Calculated properties

Task: estimate the DFT-r2SCAN result for monoclinic YWN₃ (space group C2/c).
Answer: ratio of r2SCAN's gap to the mean electron mass 1.48 eV/mₑ